First-principles data

We ran DFT (PBEsol) on CdO (Fm-3m) (partner: SrTiO3(001)) and found that its PBEsol work of adhesion Wad with SrTiO3(001) is 1.07 J m-2.